## V2Fe2RuTe in I4/mmm
r2SCANh results
V/N: 17.9 Å³/atom

## Th<sub>3</sub>ReC<sub>4</sub> in Pmmm
r2SCAN+rVV10 results
ΔE<sub>f</sub>: -0.32 eV/atom

## TlBa<sub>2</sub>TaO<sub>6</sub> in R-3
r2SCAN results
magnetic moment per atom: 0.00 Bohr magnetons per atom

## La2MoO6 in I41/acd
r2SCAN results
magnetic moment per atom: 0.00 Bohr magnetons per atom

## Nd<sub>2</sub>Ni<sub>2</sub>In in I4<sub>1</sub>/amd
r2SCAN results
remark: 4f levels left out
theoretical bandgap: 0.00 eV

## InSnBr<sub>3</sub> in Pnma, hydrogen interstitial
r2SCAN, against HSE06's band edges results
donor transition level below the conduction band minimum: 1.54 eV
defect acceptor level above the valence band edge: 0.39 eV
energy separation between the deepest defect level and the nearest band edge: 0.39 eV
defect formation energy of the +1 hydrogen interstitial at the valence band edge with respect to gaseous H<sub>2</sub>: 1.01 eV

## MnBrCl (001) in Pmmn
r2SCAN+rVV10 results
VBM depth below vacuum: 7.16 eV

## HfFe<sub>8</sub>Si<sub>4</sub> in Immm
r2SCAN results
ΔE<sub>f</sub>: -0.26 eV/atom

## Si4O5(BO3)2 in P1
r2SCAN+rVV10 results
ΔE<sub>f</sub>: -2.87 eV/atom

## Ta9Sn3N4 in P63/mcm
PBEsol results
magnetic moment per atom: 0.00 Bohr magnetons per atom

## GdCuHg7Zn7Se8S8 in Cm, (010) surface
r2SCAN results
surface formation energy: 0.34 J/m2

## NbGa<sub>3</sub> in I4/mmm
r2SCAN results
magnetic moment per atom: 0.00 Bohr magnetons per atom